A (11-20) slab of LiRaFeF6 (P312) (8.0-Å-thick slab) was studied in PBEsol, where its calculated band-gap energy equals 1.08 eV.